Simulation summary

In2SeS, sheet by DFT (PBEsol) -> hole mass (harmonic mean over directions) 3.775 m_e
TiSn3S7Se [R3m], -2% uniaxial strain along [0001] by LAK (remark: doubtful) -> hole mass (harmonic mean over directions) 1.006 m_e